Formula; Case; Method; Remark; Initial-state contribution to the Zn 1s binding energy shift from the average over Zn atoms in the defect-free film [eV]; Initial-state Zn 1s core-level binding energy shift relative to the same atom in the defect-free structure [eV]
amorphous form of InGaZnO4; "Zn atom (neighbours O at 1.89, 1.96 and 2.11 Å; H at 1.59 Å; nearest metal Ga at 2.92 Å; 1.59 Å from the defect) at interstitial H (charge -1; as H on metal; nearest metals Zn at 1.6 Å, In at 1.9 Å, Zn at 2.6 Å, Ga at 3.0 Å and In at 3.3 Å)"; r²SCAN; "not checked against measurements; a learned potential made the glass; usually not the lowest form at this charge; without the cell's charged background, about 0.2 eV higher per unit of positive charge; with the core hole its sign may differ"; 0.38; 0.86